Calculated properties

crystal	system	theory	remark	result
bare Ru(0001)	reaction Ru(tmm)(CO)3 → Ru(tmm)(CO)2* + CO* (Ru(tmm)(CO)3 = tricarbonyl(trimethylenemethane)ruthenium) at a full inhibitor layer of (tert-butyl)(dimethylamino)dimethylsilane (bound by SiMe2(tBu)(NMe2) → SiC8H20N* + ½ H2; 1.9 per nm²), 1.57 nm² cell, gas at 10 Pa	transition-state theory on r2SCAN+rVV10	not checked against measurements; from a constrained structure, not a true saddle; the inhibitors move aside, over an unknown barrier; the rate leaves out the wait in a deeper state, so may be far too fast; the top may be a constrained point on the way into the layer; with estimated vibrations	log10 of the net rate per site in s⁻¹ at 150 °C, for this reaction in the absence of competing ones -12.6; log10 of the net rate per site in s⁻¹ at 250 °C, for this reaction in the absence of competing ones -10.5; log10 of the net rate per site in s⁻¹ at 350 °C, for this reaction in the absence of competing ones -9.1
bare TiN(100)	reaction C7H5O2* → C7H5O* + O* at a full inhibitor layer of benzoic acid (bound by PhCOOH → C7H5O2* + ½ H2; 5.6 per nm²), 1.78 nm² cell	transition-state theory on rev-vdW-DF2//r2SCAN+rVV10	r2SCAN+rVV10 missed its lab check on layers' densities and losses; faster ways of decomposing weren't searched; the product can fall back, so it assumes a further step that takes 1 s; the products may lie far above their lowest places; with estimated vibrations	log10 of the net rate per site in s⁻¹ at 150 °C, for this reaction in the absence of competing ones -28.3; log10 of the net rate per site in s⁻¹ at 250 °C, for this reaction in the absence of competing ones -23.0; log10 of the net rate per site in s⁻¹ at 350 °C, for this reaction in the absence of competing ones -19.3; log10 of the net rate per site in s⁻¹ at 450 °C, for this reaction in the absence of competing ones -16.7
amorphous SiO2 with 4.1 OH per nm²	reaction O-H* + Ru(acac)2(CO)2 → O-Ru(acac)(CO)2* + Hacac (Ru(acac)2(CO)2 = bis(acetylacetonato)dicarbonylruthenium) at a full inhibitor layer of bis(dimethylamino)dimethylsilane (bound by SiMe2(NMe2)2 + H* → SiC4H12N* + C2H7N; 2.1 per nm²), 1.45 nm² cell, gas at 10 Pa	transition-state theory on ωB97M-V//r2SCAN+rVV10	not checked against measurements; from a constrained structure, not a true saddle; one patch of a glass that a learned potential made; the slab has a lower form; the top may be a constrained point on the way into the layer; with estimated vibrations	log10 of the net rate per site in s⁻¹ at 150 °C, for this reaction in the absence of competing ones -15.0; log10 of the net rate per site in s⁻¹ at 250 °C, for this reaction in the absence of competing ones -12.1; log10 of the net rate per site in s⁻¹ at 350 °C, for this reaction in the absence of competing ones -10.6
bare W(110) slab	reaction [C5H4N]* + Ru(tmm)(CO)3 → [C5H4N]Ru(tmm)(CO)2* + CO (Ru(tmm)(CO)3 = tricarbonyl(trimethylenemethane)ruthenium) at a full inhibitor layer of pyridine (bound by pyridine → C5H4N* + ½ H2; 4.7 per nm²), in-plane cell area 1.48 nm², pressure of the gas 10 Pa	transition-state theory on rev-vdW-DF2//r2SCAN+rVV10	not checked against measurements; from a constrained structure, not a true saddle; other bonds change too; the final products' energy is unknown; with estimated vibrations	log10 of the net rate per site in s⁻¹ at 150 °C, for this reaction in the absence of competing ones -32.9